Computed values

Calculations on ordered Sn0.5Ge2.5N4 (No. 166) with SCAN yield a calculated largest E_g near the Fermi energy of 1.908 eV and a calculated occupied-unoccupied gap of 1.908 eV.

With HSE06@PBE, we obtain for a neutral V_Ge center in Zr3Ge3N8 (No. 146) (supercell of 28 atoms) a calculated largest E_g near the Fermi energy of 1.910 eV, a calculated occupied-unoccupied gap of 0.821 eV, a total spin moment m_s of the cell of 2 Bohr magnetons and a maximum site-projected spin moment of 0.180 Bohr magnetons.

Calculations on HfSnSSe3 (No. 156) with PBE0@PBE yield a calculated largest E_g near the Fermi energy of 1.700 eV and a calculated occupied-unoccupied gap of 1.700 eV.

With PBE+D3(BJ), we obtain for HfZrS2Se2 (No. 6) a calculated largest E_g near the Fermi energy of 0.441 eV and a calculated occupied-unoccupied gap of 0.441 eV.